Compound	Space group	System	Functional	DOS near E_F (about ±0.4 eV) [states/eV per atom]
Pt3PdGeSi3	Pm	Ga substituting for Si (next to 2 Ge, 1 Pd and 5 Pt), 16.7% Ga	PBEsol	0.232